First-principles data

Task: estimate the optB88-vdW result for a (0 0 1) slab of SrZn (space group #62) (12.4 Å thick).
Answer: work function φ 2.81 eV

Q: What does r²SCAN give for a Mn dopant on a Ni site (next to 4 Al and 8 Ni) in Ni₅Al₃ (space group #65) (1 of 20 replaced)?
A: The density of states N(E) averaged over approximately E_F ± 0.4 eV is 0.476 states/eV per atom, the spin polarization ratio near the Fermi energy is -2.35 %, the total magnetic moment per cell is 4.705 μ_B and the maximum spin magnetic moment on a single atom is 3.583 μ_B.

Q: What does HSEsol give for a (0 0 1) slab of LaNiCu₂ (space group #2) (12.0 Å thick)?
A: The work function φ is 3.79 eV.

Task: estimate the MS0 result for a P dopant on a Sn site in BiGaSnTe (space group #160) (1 of 7 replaced).
Answer: density of states N(E) averaged over approximately E_F ± 0.4 eV 0.164 states/eV per atom